{"compound": "ferroelectric orthorhombic hafnium oxide", "system": "pair made of a substitutional C impurity at the O site and a missing O atom, charge +1, spin 1/2, on the O site with 4 Hf at a mean 2.18 Å and the O site with 4 Hf at a mean 2.18 Å, about C1 symmetry, nucleus: Hf with 6 O at 1.99 to 2.84 Å and 1 C at 2.15 Å, 2.15 Å from the atom with the most spin", "method": "DFT-HSE06", "remark": "this charge is never the stable one; the electron may be partly the host's own", "Voronoi spin population of the atom [electrons]": 0.005, "d-orbital spin population in the atom's PAW sphere [electrons]": 0.004}
{"compound": "alpha-quartz silica", "system": "pair made of a substitutional C impurity at the Si site and a Na interstitial, charge 0, spin 1/2, about C1 symmetry, nucleus: Si with 4 O at 1.60 to 1.65 Å, 2.69 Å from the atom with the most spin", "method": "r2SCAN on HSE06 geometries", "Voronoi spin population of the atom [electrons]": 0.004}
{"compound": "diamond-cubic germanium", "space_group": "Fd-3m", "system": "Mn interstitial, at the measured lattice, charge +2, spin 5/2, about Td symmetry, nucleus: Ge with 4 Ge at 2.44 to 2.45 Å, 5.02 Å from the atom with the most spin, mean of 4 alike", "method": "r2SCAN on HSE06 geometries", "Voronoi spin population of the atom [electrons]": 0.020}
{"compound": "zincblende indium phosphide", "system": "pair made of a substitutional S impurity at the P site and a missing P atom, charge +1, spin 1/2, about C1 symmetry, nucleus: In with 3 P at 2.56 to 2.60 Å and 1 In at 3.22 Å, with the most spin", "method": "DFT-HSE06", "remark": "this charge is never the stable one", "Voronoi spin population of the atom [electrons]": 0.271, "l = 0 projected spin population in the atom's PAW sphere [electrons]": 0.075, "spin-up minus spin-down p occupation in the atom's PAW sphere [electrons]": 0.151, "d-orbital spin population in the atom's PAW sphere [electrons]": 0.005}
{"compound": "HZO (HfZrO4)", "space_group": "Pc", "system": "pair made of a substitutional La impurity at the Hf site and a missing O atom, polar orthorhombic phase, Hf and Zr in alternate (001) planes, charge -2, spin 1/2, on the O site with 2 Hf and 1 Zr at a mean 2.11 Å, about C1 symmetry, nucleus: Zr with 7 O at 2.00 to 2.29 Å, with the most spin", "method": "DD-PBE0 on HSE06 geometries", "Voronoi spin population of the atom [electrons]": 0.238}
{"compound": "sinoite (disilicon dinitride oxide)", "system": "substitutional Cr impurity at the Si site, charge +1, spin 1/2, about C1 symmetry, nucleus: Si with 1 O at 1.61 Å and 3 N at 1.71 to 1.77 Å, 3.02 Å from the atom with the most spin", "method": "DFT-HSE06", "Voronoi spin population of the atom [electrons]": 0.008, "l = 0 projected spin population in the atom's PAW sphere [electrons]": 0.003, "spin-up minus spin-down p occupation in the atom's PAW sphere [electrons]": 0.006, "d-orbital spin population in the atom's PAW sphere [electrons]": 0.001}
{"compound": "zinc-blende GaAs", "space_group": "F-43m", "system": "Be on Ga's site next to a vacancy of As, charge +1, spin 1/2, about Cs symmetry, nucleus: Ga with 3 As at 2.40 to 2.41 Å, 4.22 Å from the atom with the most spin, mean of 2 alike", "method": "DFT-HSE06", "remark": "this charge is never the stable one", "Voronoi spin population of the atom [electrons]": 0.095, "l = 0 projected spin population in the atom's PAW sphere [electrons]": 0.003, "spin-up minus spin-down p occupation in the atom's PAW sphere [electrons]": 0.035, "d-orbital spin population in the atom's PAW sphere [electrons]": 0.001}
{"compound": "A-type lanthanum oxide", "system": "pair made of a substitutional Al impurity at the La site and a substitutional N impurity at the O site, charge +2, spin 1/2, on the O site with 4 La at a mean 2.39 Å, about C1 symmetry, nucleus: La with 7 O at 2.33 to 2.82 Å and 1 N at 2.88 Å, 2.88 Å from the atom with the most spin", "method": "r2SCAN on HSE06 geometries", "Voronoi spin population of the atom [electrons]": 0.008}
{"compound": "cubic Y2O3", "space_group": "Ia-3", "system": "Sb on Y's site, charge +1, spin 1/2, on the Y site with 6 O at a mean 2.28 Å, about C3 symmetry, nucleus: Y with 6 O at 2.27 to 2.31 Å, 5.3 Å from the atom with the most spin, mean of 3 alike", "method": "r2SCAN on HSE06 geometries", "remark": "this charge is never the stable one", "Voronoi spin population of the atom [electrons]": 0.001}
{"compound": "alpha-alumina", "system": "pair made of a substitutional Si impurity at the Al site and a substitutional Si impurity at the Al site, charge +1, spin 1/2, about C1 symmetry, nucleus: Si with 3 O at 1.70 to 1.73 Å, part of the defect and with the most spin", "method": "r2SCAN on HSE06 geometries", "remark": "this charge is never the stable one", "Voronoi spin population of the atom [electrons]": 0.522}
{"compound": "diamond (carbon)", "system": "Re substitutional, charge 0, spin 1/2, about D2d symmetry, nucleus: C with 4 C at 1.51 to 1.56 Å, 2.58 Å from the atom with the most spin, mean of 4 alike", "method": "r2SCAN on HSE06 geometries", "Voronoi spin population of the atom [electrons]": 0.027}
{"compound": "rutile SnO2", "space_group": "P42/mnm", "system": "Sb on Sn's site next to Zn on Sn's site, charge 0, spin 1/2, about Cs symmetry, nucleus: Sn with 6 O at 2.02 to 2.10 Å, 4.8 Å from the atom with the most spin, mean of 2 alike", "method": "r2SCAN on HSE06 geometries", "Voronoi spin population of the atom [electrons]": 0.000}
{"compound": "β-silicon nitride", "system": "substitutional Tc impurity at the Si site, charge +1, spin 1, about Cs symmetry, nucleus: Si with 4 N at 1.71 to 1.75 Å, 3.13 Å from the atom with the most spin", "method": "r2SCAN on HSE06 geometries", "Voronoi spin population of the atom [electrons]": 0.009}
{"compound": "zincblende gallium phosphide", "system": "pair made of a substitutional Te impurity at the P site and a H interstitial, charge +1, spin 1/2, about Cs symmetry, nucleus: P with 1 H at 1.50 Å and 4 Ga at 2.36 to 2.62 Å, 2.62 Å from the atom with the most spin", "method": "DFT-HSE06", "remark": "this charge is never the stable one", "Voronoi spin population of the atom [electrons]": 0.088, "l = 0 projected spin population in the atom's PAW sphere [electrons]": 0.003, "spin-up minus spin-down p occupation in the atom's PAW sphere [electrons]": -0.025, "d-orbital spin population in the atom's PAW sphere [electrons]": 0.047}
{"compound": "monoclinic zirconia", "system": "pair made of a substitutional Cl impurity at the O site and a substitutional Ta impurity at the Zr site, charge +1, spin 1/2, on the O site with 3 Zr at a mean 2.09 Å, about C1 symmetry, nucleus: Ta with 6 O at 2.03 to 2.20 Å and 1 Cl at 2.37 Å, part of the defect and with the most spin", "method": "DD-PBE0 on HSE06 geometries", "Voronoi spin population of the atom [electrons]": 0.621}
{"compound": "antiferrodistortive strontium titanate", "system": "substitutional Ru impurity at the Ti site, charge +1, spin 3/2, about C1 symmetry, nucleus: Ru with 6 O at 1.90 to 1.96 Å, part of the defect and with the most spin", "method": "PBEsol on HSE06 geometries", "remark": "some of the distortion may be the host's own", "Voronoi spin population of the atom [electrons]": 1.727}
{"compound": "4H-silicon carbide", "system": "pair made of a substitutional S impurity at the C site and interstitial C, 4H polytype, charge +1, spin 1/2, on the hexagonal site of C, about C1 symmetry, nucleus: C with 1 C at 1.42 Å and 3 Si at 1.81 to 1.87 Å, 1.42 Å from the atom with the most spin", "method": "r2SCAN on HSE06 geometries", "Voronoi spin population of the atom [electrons]": 0.084}
{"compound": "zircon-type hafnium silicate", "system": "pair made of a substitutional Ti impurity at the Hf site and a missing Si atom, charge -1, spin 1/2, about C2v symmetry, nucleus: Hf with 8 O at 2.10 to 2.26 Å, 4.78 Å from the atom with the most spin, mean of 2 alike", "method": "PBEsol on HSE06 geometries", "Voronoi spin population of the atom [electrons]": -0.001}
{"compound": "diamond cubic silicon", "system": "pair made of an Au substitutional and a Sn substitutional, charge 0, spin 1/2, about Cs symmetry, nucleus: Si with 4 Si at 2.35 to 2.37 Å, 2.36 Å from the atom with the most spin, mean of 2 alike", "method": "r2SCAN on HSE06 geometries", "Voronoi spin population of the atom [electrons]": 0.035}
{"compound": "zinc-blende SiGe", "space_group": "F-43m", "system": "Cd on Si's site, an ordered alloy, charge -1, spin 1/2, about Cs symmetry, nucleus: Si with 4 Ge at 2.38 to 2.41 Å, 6.24 Å from the atom with the most spin", "method": "DFT-HSE06", "remark": "sensitive to the k-mesh", "Voronoi spin population of the atom [electrons]": 0.021, "l = 0 projected spin population in the atom's PAW sphere [electrons]": 0.001, "spin-up minus spin-down p occupation in the atom's PAW sphere [electrons]": 0.009, "d-orbital spin population in the atom's PAW sphere [electrons]": 0.001}
{"compound": "monoclinic gallium oxide", "system": "pair made of a substitutional F impurity at the O site and a missing Ga atom, charge 0, spin 1, on the Ga site with 4 O at a mean 1.84 Å and the O site with 3 Ga at a mean 1.91 Å, about C1 symmetry, nucleus: F with 2 Ga at 1.95 to 1.97 Å, part of the defect, 7.39 Å from the atom with the most spin", "method": "DFT-HSE06", "Voronoi spin population of the atom [electrons]": 0.001, "spin-up minus spin-down p occupation in the atom's PAW sphere [electrons]": 0.001}